DFT results

Q: What does MACE-MPA-0 (machine-learned potential) give for InGaS2 [P21/m] (+2.4% biaxial strain in the (010) plane)?
A: The volume per atom is 32.1 Å³ per atom.